* Si in place of one Ni atom 1.4 Å below the Al-terminated NiAl(100) surface: r2SCAN+rVV10 on rescaled rev-vdW-DF2 geometries (remark: the same calculation in rev-vdW-DF2 missed its lab check on pure metals; the clean slab may be magnetic; metastable, as the impurity lies over 1 eV lower away from the site) substitution energy (Si taken from solid Si, Ni returned to ferromagnetic solid Ni) 2.10 eV
* (2+/+) half-cell of aqueous [CuF(H$_{2}$O)$_{5}$]: PBE0-D3(BJ)/SMD//B3LYP-D4 with 12 explicit outer waters (remark: the method's mean absolute error on like measurements is 0.19 V; a species often fell apart among outer waters) standard reduction potential vs SHE 2.64 V
* hexagonal lanthanum oxide (space group #164), v$_{La}$-N$_{O}$ associate, charge -3, spin 1/2, on the O site with 6 La at a mean 2.73 Å, about C1 symmetry, nucleus: La with 6 O at 2.37 to 2.78 Å and 1 N at 2.42 Å, 2.42 Å from the atom with the most spin: HSE06 (remark: the isotropic part lacks core polarization) isotropic ¹³⁹La hyperfine coupling a 269 MHz, axial ¹³⁹La hyperfine coupling b (A∥ = a + 2b) 65.8 MHz
* aqueous cleavage of the Si-C bond of SiF3-CH2SiH3 (a cluster model of SiC or SiCO) by F⁻ with NH4⁺, associative reaction path, 1 M etchant as a preformed complex, 3 added explicit waters: ωB97M-V/C-PCM//B3LYP-D4 (remark: this method missed its lab check) Gibbs energy barrier at 25 °C (largest rise from the reactants or any minimum reached first, even off the path) 122.1 kJ/mol, log10 of the Eyring rate per bond in s⁻¹ (25 °C, 1 mol/L of preassociated etchant) -8.6
* one In atom on free-standing pristine monolayer h-BN, at 2% biaxial tension: HSE06+rVV10 on r2SCAN+rVV10 geometries (remark: the same calculation in r2SCAN+rVV10 missed its lab check) binding energy (at its deepest site, against the free atom, positive if bound) 0.31 eV, energy relative to the free atom (at the transition state for passing through) 8.59 eV
* clean Pt(111), surface Pt atom (bonded to 9 Pt, and to O of the adsorbate; level with the adsorbate-free surface's top heavy atom) beside intact adsorbed hexafluoroacetylacetone (enol), surface coverage 0.94 nm⁻²: r2SCAN ΔSCF on r2SCAN+rVV10 geometries (remark: its lab check passed, but had no case like this) core-level Pt 4f7/2 binding energy (from the Fermi level, calibrated to one measured line) 71.30 eV, core-level Pt 4f7/2 binding-energy shift (relative to the substrate's own line) 0.23 eV, initial-state part of the Pt 4f7/2 shift (relative to the substrate's own line) 0.14 eV, final-state (screening) part of the Pt 4f7/2 shift (relative to the substrate's own line) 0.09 eV
* C-type yttrium oxide, O$_{i}$-H$_{i}$ associate, charge +1, C1 symmetry, local vibrational mode: the 2nd highest of 4, a bend or wag of H across its bond to O: r2SCAN (remark: the structure may be metastable in r2SCAN) harmonic wavenumber 966 cm-1, harmonic wavenumber (D in place of the defect's H) 706 cm-1, harmonic wavenumber (¹⁸O in place of ¹⁶O at an O 0.99 Å from the defect's H) 965 cm-1
* the reaction SiH2Cl2* → SiH2Cl* + Cl* on Ru/Si-terminated CsCl-type RuSi(110) precovered with 16.5 Ru per nm², 0.97 nm² cell: harmonic transition-state theory on RPBE//rev-vdW-DF2 (remark: the surface itself rearranges; the program warned about an electronic state; an adsorbed state may be short-lived; a lower path, on which other bonds change too, may exist; the path may rise further; only an estimate, as no saddle converged) log10 of the backward rate constant in s⁻¹ (300 °C, per site at unit coverages) -5.5
* the reaction N2H4* → NH2NH* + H* on Ru(0001) precovered with 3.1 Me-amd per nm², 1.59 nm² cell, Me-amd: N,N'-dimethylacetamidinate: rev-vdW-DF2 N-H distance in the transition state (breaking bond) 1.42 Å, magnitude of the transition state's imaginary frequency (rigid slab) 1223 cm-1, net Bader charge on the adsorbate in the transition state -0.20 e, zero-point correction to the forward barrier -0.26 eV
* a-SiO$_{2}$ with OH (reconstructed) + 0.7 HCl nm⁻², recoil ejection of H from the surface, kick along the outward normal to the H atom and not to its ligands, which has 1 H-Cl bond to the surface or its ligands and lies 0.71 Å below the highest atom, 1.45 nm² cell at 0 K: r2SCAN molecular dynamics (remark: not checked against measurements; a learned potential made the glass; from the kinematics of one elastic head-on hit from behind, so not a sputtering threshold) minimum He ion energy to give the threshold recoil 9.23 eV, minimum Ne ion energy to give the threshold recoil 32.7 eV, minimum Ar ion energy to give the threshold recoil 61.8 eV, minimum Kr ion energy to give the threshold recoil 126 eV, minimum Xe ion energy to give the threshold recoil 196 eV, minimum electron energy to give the threshold recoil 2.72 keV
* a-As$_{2}$Se$_{3}$, reaction As-Se + NH3 → As-NH2 + H-Se of one molecule with one As-Se bond, single site chosen for a low-energy TS and product: bond length 2.43 Å, As under attack bound to 3 Se, departing Se bound to 2 As with a bond angle of 91°: r2SCAN+rVV10 (remark: a learned potential made the glass) zero-point correction to the energy of the molecule beside the bond before it reacts (relative to the free gas and the empty glass) 0.08 eV, zero-point correction to the transition-state energy (relative to the free gas and the empty glass) -0.07 eV, zero-point correction to the reaction energy (from the free gas and the empty glass) -0.03 eV
* 3C-silicon carbide (space group #216), point defect Be$_{Si}$, total spin moment of 2 μB in the 0 charge state and 1 μB in the -1 charge state: DD-r2SCAN (remark: the spin is unsure) transition level above valence band (0/-1) 0.59 eV, transition level below conduction band (0/-1) 2.02 eV [lab value: SiC (6H, P63mc): defect level above the valence band = 0.38 eV (for Be, acceptor, Hall analysis), defect level above the valence band = 320 meV (for Be, 280 to 420 K, acceptor, photoluminescence)]